Formula, Space group, System, Theory, N(E) within ~0.4 eV of EF [states/eV per atom], DOS spin polarization near EF [%], Total spin magnetic moment of the cell [μB], Highest spin magnetic moment among all atomic sites [μB]
Fe3Al, Fm-3m, "neutral O interstitial, 32-atom cell", PBEsol, 0.943, -14.29, 46.26, 2.422